Simulation summary

Calculations on a (100)-oriented surface of ordered PtGe$_{0.5}$Si$_{0.5}$ in Pmn2$_1$, orthorhombic (5.5 Å thin film) with PBEsol yield a work function of 4.87 eV.
Calculations on a (11$\bar{2}$0)-oriented surface of TaSiC$_2$ in R3m, rhombohedral (9.6 Å thin film) with optB88-vdW (remark: doubtful: it includes the strain energy of another functional's geometry) yield a surface energy of 2.05 J/m².